Calculated properties

| Formula | Symmetry | System | Theory | Remark | ¹⁷O A_iso [MHz] | b(¹⁷O) in A∥ = a + 2b [MHz] | ¹⁷O nuclear quadrupole coupling e²Qq/h [MHz] | Electric field gradient asymmetry parameter | net unpaired spin inside the atomic Voronoi polyhedron [electrons] | l = 0 projected spin population in the atom's PAW sphere [electrons] |
|---|---|---|---|---|---|---|---|---|---|---|
| alpha-quartz SiO2 | P3221 | N on O's site, charge +1, spin 1, about C1 symmetry, nucleus: O with 2 Si at 1.58 to 1.63 Å, 2.67 Å from the atom with the most spin | HSE | HSE06, which gave the structure, may spread the hole too far | -0.67 | -3.49 | -5.32 | 0.37 | 0.041 | 0.001 |